gaseous Zr(OEt), name: ethoxozirconium
functional: ωB97M-V//ωB97X-D3(BJ)
remark: not checked against measurements
vertical ionization energy: 5.99 eV
adiabatic ionization energy: 5.95 eV
vertical electron affinity: 0.19 eV
adiabatic electron affinity: 0.33 eV
anion vertical detachment energy: 0.46 eV

RuP₃ (space group #2)
functional: RPBE//rev-vdW-DF2
remark: not checked against measurements
energy of formation (from solid Ru and black phosphorus): -0.5 eV/atom

He + Zr system (two neutral atoms in free space), lowest electronic state identified
functional: scalar-relativistic r²SCAN
energy of the next electron configuration found above the lowest (0.35 Å apart): 0.90 eV
energy of the next electron configuration found above the lowest (0.4 Å apart): 0.86 eV
energy of the next electron configuration found above the lowest (0.45 Å apart): 0.82 eV
energy of the next electron configuration found above the lowest (0.5 Å apart): 0.53 eV
energy of the next electron configuration found above the lowest (0.6 Å apart): 0.09 eV
energy of the next electron configuration found above the lowest (0.7 Å apart): 0.18 eV

gas-phase dissociation RhCp(chd) → RhCp + chd, chd: 1,3-cyclohexadiene
functional: B2GP-PLYP-D3(BJ)//ωB97X-D3(BJ)
remark: not checked against measurements
bond dissociation energy at 0 K: 3.89 eV

clean (111) surface of copper, reaction SiMe2(nOct)(NMe2) → SiMe2(nOct)* + NMe2* (SiMe2(nOct)(NMe2) = (dimethylamino)dimethyl(octyl)silane), A = 1.48 nm² per cell
functional: optB88-vdW//r²SCAN+rVV10
remark: r2SCAN+rVV10 missed its lab check on barriers; crowded by its periodic images
activation barrier (from the adsorbed state): 1.94 eV
transition-state energy (relative to the separated reactants): 0.27 eV

the gas-phase dissociation MoFCl2 → MoCl2 + F
functional: CCSD(T)//ωB97X-D3(BJ)
remark: not checked against measurements
bond dissociation energy at 0 K: 5.21 eV

SiO2 on Si(001) (model 2), O atom (bonded to 2 Si at 1.61 to 1.65 Å with an angle of 138°; 2.4 Å from the defect's centre; 0.3 Å into the amorphous SiO2 from the interface) at an O vacancy with added H (charge 0; spin moment 1 μB; 1.1 Å into the Si from the interface) in a stack
functional: HSE06 ΔSCF
remark: atoms' shifts narrowly missed their lab check; one small model of the interface; the mean of any spin-split line; the passivant doesn't stay bonded at the defect
core-level O 1s binding-energy shift (relative to the mean line inside the amorphous SiO2 without the defect): -0.93 eV

freestanding (010)-oriented film of θ-phase Al₂O₃ (C2/m, 3 cation layers thick), indices based on a 11.8 × 2.9 × 5.6 Å unit cell, bare surfaces
functional: r²SCAN+rVV10
remark: not checked against measurements; the film left that phase as it relaxed, and what it became depends on the search; the k-mesh can miss a band edge
ionisation energy (mean of both faces): 7.85 eV
electron affinity (mean of both faces): 3.27 eV
calculated band gap (counting any surface states): 4.6 eV

melt-quenched amorphous InGaZnO₄ (quench rate 270 K/ps), In atom (bonded to 6 O; to 5 O without the defect; 2.48 Å from the defect) at interstitial H (charge -1; as a hydroxyl; nearest metals Zn at 2.3 Å, In at 2.5 Å, In at 2.6 Å, In at 2.7 Å and In at 2.9 Å)
functional: r2SCAN meta-GGA
remark: such values missed their lab check, which had only other elements; a learned potential made the glass; metals trap two of the electrons, and in HSE06 such forms are almost never as stable as charge +1
quadrupole coupling C_Q of ¹¹⁵In: 153 MHz
field-gradient asymmetry η: 0.82

hydroxylated α-quartz SiO₂(0001) surface with a geminal silanol density of 9.7 OH/nm², etch step (*O)2Si(OH)2 + COF2(g) → (*O)2SiF(OH) + COF(OH)(g) (COF2 replacing OH), surface area of 1.44 nm² per cell
functional: rev-vdW-DF2//r²SCAN+rVV10
remark: not checked against measurements
adsorption energy before reaction (negative if bound): -0.24 eV
reaction energy (from the separated reactants to the separated products): -0.45 eV
reaction energy (from the separated reactants to the adsorbed products, before desorption): -1.18 eV
desorption energy of the gaseous product: 0.73 eV

amorphous phase of In-Ga-Zn-O with 3:1:1 cation stoichiometry, In atom (bonded to 6 O; 3.38 Å from the defect) at interstitial H (charge -1; as H on metal; nearest metals Ga at 1.7 Å, In at 1.8 Å, Zn at 2.7 Å, In at 3.2 Å and In at 3.3 Å)
functional: r2SCAN meta-GGA
remark: such values missed their lab check, which had only other elements; a learned potential made the glass; usually not the lowest form at this charge
quadrupole coupling C_Q of ¹¹⁵In: 171 MHz
field-gradient asymmetry η: 0.39

oxygen at the asymmetric (10 -9 -1 7)/(5 -11 6 7) grain boundary with 22° misorientation in hexagonal close-packed ruthenium, lowest-energy configuration from the search, coverage 3.37 nm⁻²
functional: r²SCAN + Landauer transport
remark: this method missed its lab check on pure metals' clean boundaries; a lower structure may exist
specific resistance added to the clean boundary's: 0.136 fΩ m²
specific resistance: 0.798 fΩ m²
mean electron reflection probability (incident from the (10 -9 -1 7) grain): 55.4 %
mean electron reflection probability (incident from the (5 -11 6 7) grain): 56.4 %
Landauer conductance per area: 0.7006 ×10¹⁵ S/m²

amorphous In-Zn oxide (In:Zn = 1:3), O atom (neighbours Zn at 1.99 Å (which has 5 O), Zn at 2.04 Å (4 O), Zn at 2.08 Å (4 O), In at 2.19 Å (6 O)), defect-free, quenched sample 4, 1 eV broadening, energy scale calibrated to ZnO's measured peak
functional: r²SCAN with a full core hole
remark: not checked against measurements; a learned potential made the glass
peak cross-section of the O K-edge absorption (1st of 3 peaks): 0.96 Mb
peak cross-section of the O K-edge absorption (2nd of 3 peaks): 0.88 Mb
peak cross-section of the O K-edge absorption (3rd of 3 peaks): 0.49 Mb

gas-phase dissociative electron attachment e⁻ + Ni(MeCp)(allyl) → Ni(MeCp) + allyl⁻
functional: r²SCAN-D4//ωB97X-D3(BJ)
remark: not checked against measurements
thermochemical threshold energy at 0 K: 3.24 eV

interstitial O in amorphous In-Zn oxide (In:Zn = 2:1), at a site where it rests at charge 0 as a peroxide ion, with O bonded to Zn at 2.08 Å, In at 2.18 Å, In at 2.44 Å, and O bonded to In at 2.26 Å, In at 2.27 Å
functional: HSE06 hybrid DFT
remark: a learned potential made the glass; not checked against measurements, and a related check on crystals missed; a single hole may be bound too weakly; one site in one model; includes a lasting rearrangement of the glass
effective correlation energy U: -0.96 eV

bare Ru(0001) versus amorphous SiO2 with 4.1 OH per nm², initial uptake of tricarbonyl(1,3-cyclohexadiene)ruthenium after the inhibitor trimethoxy(propyl)silane (100 Pa; a full layer wherever it stays), precursor at 10 Pa
functional: transition-state theory on rev-vdW-DF2//r²SCAN+rVV10 (no better than guessing on published processes)
remark: this method missed its lab check on sticking probabilities; first steps on ideal surfaces, not a film's selectivity; one patch of a glass that a learned potential made; the limits are for a further step that takes 1 s or no time; the slab has a lower form; this approach missed its lab check on selectivity; uptake on Ru(0001) is rough; uptake on SiO2 may be too low
lower limit of log10 of the uptake rate on Ru(0001) over that on SiO2 (150 °C): -13.8
lower limit of log10 of the uptake rate on Ru(0001) over that on SiO2 (250 °C): -11.3
lower limit of log10 of the uptake rate on Ru(0001) over that on SiO2 (350 °C): -9.5
upper limit of log10 of the uptake rate on Ru(0001) over that on SiO2 (150 °C): -4.5
upper limit of log10 of the uptake rate on Ru(0001) over that on SiO2 (250 °C): -1.9
upper limit of log10 of the uptake rate on Ru(0001) over that on SiO2 (350 °C): -1.9